Calculated properties

According to HSE06 hybrid DFT, Ti5Cu3 (P-4m2, no. 115) has a net moment of 0.46 μB/atom.
At the r2SCAN meta-GGA level, SrB2O4 (strontium metaborate) (Cccm, no. 66) (lattice fixed to that of CaB2O4) shows a calculated band gap of 6.31 eV.
At the r2SCAN meta-GGA level, LaYAl2In2 (P-3m1, no. 164) (lattice fixed to that of LaYZn2In2) shows a density of states within about 0.2 eV of the Fermi level of 0.465 states/eV per atom, a Drude plasma energy (mean over directions) of 4.048 eV, a Drude plasma energy (in the basal plane) of 3.701 eV, a Drude plasma energy (along c) of 4.663 eV, a resistivity times mean free path, ρλ (mean over directions) of 18.14 10⁻¹⁶ Ω m² and a resistivity times mean free path, ρλ (in the basal plane) of 21.86 10⁻¹⁶ Ω m².
At the PET-OMat-S (machine-learned potential) level, Al5N4P (I-4m2, no. 119) shows an energy of formation of -1.12 eV/atom.
At the BLYP level, MgWS4 (P2/c) (-3% biaxial strain in the (100) plane) shows an energy relative to the unstrained cell of 12.79 meV/atom and a mean in-plane stress, positive in tension of -3.140 GPa.
According to r2SCAN meta-GGA, Pb3SiGe8 (P1, no. 1) has an energy of formation of 0.16 eV/atom.
According to TM, Ta4Si3GeS4 (I-42m, no. 121) (remark: doubtful: it includes the strain energy of another functional's geometry) has an energy of formation of -0.70 eV/atom.
According to DFT-LDA, NbAuAl (I4mm, no. 107) has an energy of formation of -0.34 eV/atom.
According to DFT-LDA, NbV2In3 (C2/m, no. 12) has an energy of formation of 0.18 eV/atom.
At the HSE06+D3(BJ) level, rhombohedral antimony telluride (R-3m, no. 166) (+0.8% strain applied along the [1-100] axis) (remark: doubtful: the gap is so narrow that the bands may be crossed or inverted) shows a calculated smallest direct gap of 0.134 eV.
According to r2SCAN meta-GGA, Be2HgZn3O6 (P3m1, no. 156) has an energy of formation of -1.67 eV/atom.
At the DFT-LDA level, tetragonal calcium chloride shows an energy of formation of -2.63 eV/atom. Measurements on CaCl2 (hydrophilite, Pnnm) find a formation enthalpy of -795.8 kJ/mol (298.15 K).
At the rev-vdW-DF2 level, ScTaB4 (P6/mmm, no. 191) shows a volume of 9.4 Å³/atom.
At the DFT-LDA level, PbSi3CGe3 (Amm2, no. 38) shows a calculated band gap of 0.00 eV.
At the PBEsol+SOC level, CrMn2Si (Fm-3m, no. 225) (lattice fixed to that of WMn2Si) (remark: doubtful) shows a density of states within about 0.2 eV of the Fermi level of 1.084 states/eV per atom, a largest spin moment on one atom of 0.921 μB and a largest orbital moment on one atom, in size of 0.013 μB.
According to HSE06 hybrid DFT, MgRuAl (Pmmm) (remark: doubtful) has a volume of 18.2 Å³/atom.
At the DD-r2SCANH level, Sn2S3Te (P-3m1, no. 164) (under biaxial strain of +1% in the (0001) plane) shows a calculated band gap of 1.32 eV.
According to HSE12, Hf2Ti2In (Immm) has a density of states within about 0.4 eV of the Fermi level of 0.480 states/eV per atom.
At the HSE12 level, Rb2Ag2ThO4 (C2/m, no. 12) shows a mean electron mass of 0.59 m_e.
According to GW (G₀W₀@HSE06), Hg2Cd2SeTe3 (Fmm2, no. 42) has a calculated band gap of 0.64 eV.
At the HSE06 hybrid DFT level, Nb2MoAl (P42/mmc, no. 131) (lattice fixed to that of V2MoAl) shows a calculated band gap of 0.00 eV.
According to HSE06 hybrid DFT, BaLaNO (R3m, no. 160) (under biaxial strain of +0.5% in the (10-10) plane) has a calculated band gap of 1.92 eV.
According to DFT (PBEsol), SnGe8Pb3 (Pmm2) (at 1.5 GPa) has a volume of 27.2 Å³/atom.
At the SevenNet-l3i5 (machine-learned potential) level, MgZn2P2 (P-3m1, no. 164) shows a bulk modulus of 71 GPa.